formula & symmetry & theory & Coulomb repulsion μ* for phonons of 25 meV \\
\hline
Ta$_{3}$Sc$_{6}$C$_{6}$S$_{2}$Br & P$\bar{3}$m1, #164 & a calculation of the electrons' pair interaction (RPA screening on LDA's bands, with Morel-Anderson retardation) & 0.09 \\